DFT results

We ran DFT-PBEsol on In diffusion along the Σ11 (113)[1-10] symmetric tilt grain boundary in fcc Rh (remark: the same calculation in r2SCAN missed its lab check) and found that its E_seg relative to the most stable bulk Rh site (negative = bound) is -0.38 eV.